DFT results

* orthorhombic NdRhIn2 [No. 63]: r2SCAN meta-GGA G 29 GPa, Young modulus 79 GPa
* rhombohedral TiGeO3 [No. 148]: r2SCAN+U+rVV10 G 29 GPa, Young modulus 73 GPa
* CrRh3 [Pm-3m]: r2SCAN meta-GGA G 142 GPa, Young modulus 357 GPa
* hexagonal Nd5Ru19P12 [No. 189]: r2SCAN meta-GGA G 96 GPa, Young modulus 252 GPa
* monoclinic InSbTe3 [No. 11]: r2SCAN+rVV10 G 14 GPa, Young modulus 37 GPa
* tetragonal Mg2SeS [No. 115]: r2SCAN meta-GGA G 19 GPa, Young modulus 52 GPa
* orthorhombic Ti3Zn2Ga [No. 65]: r2SCAN+rVV10 G 68 GPa, Young modulus 171 GPa
* TiGa2 [I41/amd]: r2SCAN meta-GGA G 76 GPa, Young modulus 188 GPa